Calculated properties

Within r2SCAN+rVV10, the antipolar Pbca polymorph of ZrO2 containing 3.12% yttrium in its cation sublattice and 1.56% chlorine in its anion sublattice (fully relaxed Zr31YO63Cl supercell, one special quasi-random structure) (remark: not checked against measurements) is found to have a pseudocubic short-axis length of 5.060 Å, an intermediate-length cell edge in the pseudocubic setting of 5.106 Å and a long-axis lattice parameter of the pseudocubic cell of 5.281 Å.

Within LDA, Sc/W-codoped Hf0.5Zr0.5O2 in the antipolar Pbca phase, 6.25 cation% Sc and 3.12 cation% W (fully relaxed Zr15Hf14Sc2WO64 supercell, one special quasi-random structure) (remark: not checked against measurements) is found to have a pseudocubic short-axis length of 4.958 Å, an intermediate-length cell edge in the pseudocubic setting of 5.009 Å and a long-axis lattice parameter of the pseudocubic cell of 5.184 Å.

Within PBEsol, Si-doped Pbcn Hf0.75Zr0.25O2 (3.12 cat.% Si) (fully relaxed Hf23Zr8SiO64 supercell, one special quasi-random structure) (remark: not checked against measurements) is found to have a pseudocubic short-axis length of 4.909 Å, an intermediate-length cell edge in the pseudocubic setting of 5.171 Å and a long-axis lattice parameter of the pseudocubic cell of 5.668 Å.

Within PBEsol, antipolar orthorhombic (Pbca) HfO2 with Y on 6.25% of the cation sites and compensating vacancies on 1.56% of the O sites (clamped to the polar phase's (001) plane at +1% biaxial strain, in its own lowest orientation, one quasi-random Hf30Y2O63 cell) (remark: not checked against measurements) is found to have a pseudocubic short-axis length of 4.989 Å, an intermediate-length cell edge in the pseudocubic setting of 5.083 Å and a long-axis lattice parameter of the pseudocubic cell of 5.293 Å.

Within r²SCAN, the antipolar Pbca phase of HfO2 with Gd substituted on 6.25% of the cation sites and 1.56% of the O sites vacant for charge compensation (polar-phase (111) in-plane lattice, ε∥ = +2%, this phase in its lowest-energy epitaxial orientation, single quasirandom Hf30Gd2O63 supercell) (remark: not checked against measurements) is found to have a pseudocubic short-axis length of 5.107 Å, an intermediate-length cell edge in the pseudocubic setting of 5.127 Å and a long-axis lattice parameter of the pseudocubic cell of 5.281 Å.

Within r²SCAN, Sn-substituted Pca2₁ ZrO2, 6.25% of cation sites (polar-phase (001) in-plane lattice, ε∥ = -2%, this phase in its lowest-energy epitaxial orientation, single quasirandom Zr30Sn2O64 supercell) (remark: not checked against measurements) is found to have a pseudocubic short-axis length of 4.966 Å, an intermediate-length cell edge in the pseudocubic setting of 5.191 Å and a long-axis lattice parameter of the pseudocubic cell of 5.316 Å.

Within r2SCAN+rVV10, tetragonal (P42/nmc) Hf0.75Zr0.25O2 with Ge on 6.25% of the cation sites (stress-free, one quasi-random Hf23Zr7Ge2O64 cell) (remark: not checked against measurements) is found to have a pseudocubic short-axis length of 5.047 Å, an intermediate-length cell edge in the pseudocubic setting of 5.051 Å and a long-axis lattice parameter of the pseudocubic cell of 5.197 Å.

Within r2SCAN+rVV10, non-polar orthorhombic (Pbcn) Hf0.5Zr0.5O2 with N on 1.56% of the anion sites and F on 1.56% of the anion sites (stress-free, one quasi-random Hf16Zr16O62NF cell) (remark: not checked against measurements) is found to have a pseudocubic short-axis length of 4.962 Å, an intermediate-length cell edge in the pseudocubic setting of 5.205 Å and a long-axis lattice parameter of the pseudocubic cell of 5.681 Å.

Within r2SCAN+rVV10, Ce-substituted Pca2₁ Hf0.5Zr0.5O2, 6.25% of cation sites (polar-phase (001) in-plane lattice, ε∥ = +3%, this phase in its lowest-energy epitaxial orientation, single quasirandom Hf15Zr15Ce2O64 supercell) (remark: not checked against measurements) is found to have a pseudocubic short-axis length of 4.975 Å, an intermediate-length cell edge in the pseudocubic setting of 5.219 Å and a long-axis lattice parameter of the pseudocubic cell of 5.428 Å.

monoclinic P21/c Hf0.5Zr0.5O2 co-doped with Al (9.38%) and V (9.38%) on the cation sublattice (fully relaxed Hf13Zr13Al3V3O64 supercell, one special quasi-random structure) was studied in PBEsol (remark: not checked against measurements), where its pseudocubic short-axis length equals 5.070 Å, its intermediate-length cell edge in the pseudocubic setting equals 5.073 Å and its long-axis lattice parameter of the pseudocubic cell equals 5.323 Å.

Ce-doped antipolar orthorhombic Pbca ZrO2 with 12.5% of the cation sites occupied by Ce (polar-phase (111) in-plane lattice, ε∥ = -2%, this phase in its lowest-energy epitaxial orientation, single quasirandom Zr28Ce4O64 supercell) was studied in PBEsol (remark: not checked against measurements), where its pseudocubic short-axis length equals 5.055 Å, its intermediate-length cell edge in the pseudocubic setting equals 5.100 Å and its long-axis lattice parameter of the pseudocubic cell equals 5.239 Å.

polar orthorhombic (Pca21) Hf0.5Zr0.5O2 with Ti on 12.5% of the cation sites (clamped to the polar phase's (001) plane at -2% biaxial strain, in its own lowest orientation, one quasi-random Hf14Zr14Ti4O64 cell) was studied in PBEsol (remark: not checked against measurements), where its pseudocubic short-axis length equals 4.892 Å, its intermediate-length cell edge in the pseudocubic setting equals 5.121 Å and its long-axis lattice parameter of the pseudocubic cell equals 5.243 Å.